{"formula": "SnSi4C2Ge3", "sg": "Cm", "case": "Sb substituting for Ge (site 3 of 3), 1 in 9", "xc": "DFT (r2SCAN)", "unit-cell parameter a [Å]": 12.25, "cell parameter along the b axis [Å]": 3.722, "c [Å]": 9.021, "average nearest-neighbor distance at the 4-coordinate dopant site [Å]": 2.550, "relative change in mean atomic volume [%]": 1.810}
{"formula": "NbW", "sg": "#65", "xc": "DFT-PBE", "unit-cell parameter a [Å]": 3.239, "cell parameter along the b axis [Å]": 4.562, "c [Å]": 4.588}
{"formula": "ZnAl2O4 spinel", "sg": "Fd-3m", "xc": "DFT-PBEsol", "unit-cell parameter a [Å]": 8.097, "measured": "a = 8.08 Å (spinel)"}
{"formula": "HfWN", "sg": "#157", "case": "B substitutional on N (site 2 of 2), 1 in 9", "xc": "DFT (LDA)", "unit-cell parameter a [Å]": 5.273, "c [Å]": 4.925, "average nearest-neighbor distance at the 6-coordinate dopant site [Å]": 2.180, "relative change in mean atomic volume [%]": 1.143}
{"formula": "OsO2", "sg": "#136", "case": "N substitutional on O, 1 in 16", "xc": "DFT-PBEsol", "unit-cell parameter a [Å]": 4.522, "c [Å]": 3.132, "average nearest-neighbor distance at the 3-coordinate dopant site [Å]": 1.939, "relative change in mean atomic volume [%]": 0.346}
{"formula": "Ti2GaAl", "sg": "Cmmm", "case": "under +0.75% of biaxial strain in the (100) plane ({100} on the underlying tetragonal axes)", "xc": "DFT-PBEsol", "unit-cell parameter a [Å]": 5.537, "cell parameter along the b axis [Å]": 8.015, "c [Å]": 2.820}
{"formula": "BAlN2", "sg": "P3m1", "xc": "DFT-PBEsol", "unit-cell parameter a [Å]": 2.853, "c [Å]": 4.675, "density [g/cm^3]": 3.316, "mean nearest-neighbour distance [Å]": 1.641, "shortest nearest-neighbor distance [Å]": 1.516}
{"formula": "InN", "sg": "#216", "case": "Pb substitutional on In, 1 in 16", "xc": "DFT-PBEsol", "unit-cell parameter a [Å]": 5.010, "average nearest-neighbor distance at the 4-coordinate dopant site [Å]": 2.217, "relative change in mean atomic volume [%]": 1.235}
{"formula": "ordered Si0.5Ge0.5", "sg": "#44", "xc": "DFT-PBEsol", "unit-cell parameter a [Å]": 3.922, "cell parameter along the b axis [Å]": 3.924, "c [Å]": 27.62}
{"formula": "In2GaPAs2", "sg": "Imm2", "case": "Zn substituting for In (next to 4 As), 1 in 10", "xc": "DFT-PBE", "unit-cell parameter a [Å]": 4.166, "cell parameter along the b axis [Å]": 4.185, "c [Å]": 17.89, "average nearest-neighbor distance at the 4-coordinate dopant site [Å]": 2.476, "relative change in mean atomic volume [%]": -2.229}
{"formula": "TiC", "sg": "#194", "case": "B substitutional on C, 1 in 16", "xc": "DFT-PBE", "unit-cell parameter a [Å]": 3.628, "c [Å]": 4.294, "average nearest-neighbor distance at the 5-coordinate dopant site [Å]": 2.164, "relative change in mean atomic volume [%]": 0.941}
{"formula": "2H-WS2", "sg": "P63/mmc", "case": "V substituting for W, under +4.5% of biaxial strain in the (0001) plane, 1 in 8", "xc": "PBE+D3(BJ)", "unit-cell parameter a [Å]": 3.296, "c [Å]": 11.85, "average nearest-neighbor distance at the 6-coordinate dopant site [Å]": 2.395, "relative change in mean atomic volume [%]": -0.944}